* clean Si(111)-2×2 with adatoms, band of the symmetric Si-H stretch of SiH3 bonded to Si (one mode per cell) at the reacting site after the step Si2H6(g) → Si2H5* + H* (at an adatom and the nearest rest atom (bare Si and bare Si)), 1.5 nm² cell: rev-vdW-DF2 (remark: the product may have lower forms) harmonic wavenumber 2117 cm⁻¹
* alpha-quartz SiO2 (P3_221), P_Si-F_i complex, charge +1, C1 symmetry, local vibrational mode: the only one, mainly a stretch of O-P: HSE06 at r2SCAN's lattice (remark: its lab check passed, but had no case like this; may lie within the host's longitudinal optical band) harmonic wavenumber 1275 cm⁻¹
* H-terminated Ge(110) (apart from the reaction site), band of the bend of GeH bonded to three Ge (4 modes per cell) at the reacting site before the step GeH3* → GeH* + H2(g) (at two bonded surface atoms (Ge-GeH3 and Ge-H)), 1.4 nm² cell: r2SCAN+rVV10 intensity-weighted harmonic frequency ΣI_iω_i/ΣI_i 565 cm⁻¹, harmonic freq. (deuterated, H → D) 403 cm⁻¹
* HfZrO4 (hafnium zirconium oxide) (Pc), Si_Hf-H_i complex, polar orthorhombic phase, Hf and Zr in alternate (001) planes, charge -1, C1 symmetry, local vibrational mode: the 3rd highest of 6, a bend or wag of H across its bond to Si: RPBE at r2SCAN's lattice harmonic wavenumber 918 cm⁻¹
* beta-Si3N4 (P63/m), C on Si's site next to C on Si's site, charge +1, Cs symmetry, local vibrational mode: the 2nd highest of 5: r2SCAN meta-GGA harmonic wavenumber 1200 cm⁻¹, harmonic wavenumber for ¹²C → ¹³C isotopic substitution at both C sites of the defect 1173 cm⁻¹
* (0001) surface of GaN with three quarters of the outermost gallium atoms bonded to NH2 and the remainder to NH3, band of the N-H stretch of hydrogen-bonded NH2 bonded to Ga (3 modes per cell), 1.0 nm² cell: r2SCAN+rVV10 (remark: the slab has an unscreened polarization field) intensity-weighted harmonic frequency ΣI_iω_i/ΣI_i 3320 cm⁻¹, harmonic freq. (deuterated, H → D) 2415 cm⁻¹
* hydroxylated α-Al2O3(0001) (15.3 bridging OH/nm²), band of the O-H stretch of hydrogen-bonded OH bonded to two Al (one mode per cell) at the reacting site before the step O-H* + Hf(OMe)4 → O-Hf(OMe)3* + MeOH, 1.4 nm² cell: r2SCAN+rVV10 (remark: such values missed their lab check in r2SCAN+rVV10) harmonic wavenumber 3584 cm⁻¹, harmonic freq. (deuterated, H → D) 2609 cm⁻¹
* β-Ga2O3 (C2/m), C on O's site, charge 0, at a 3-fold site of O, Cs symmetry, local vibrational mode: the only one: HSE06 at r2SCAN's lattice (remark: its lab check passed, but had no case like this; may lie within the host's longitudinal optical band) harmonic wavenumber 829 cm⁻¹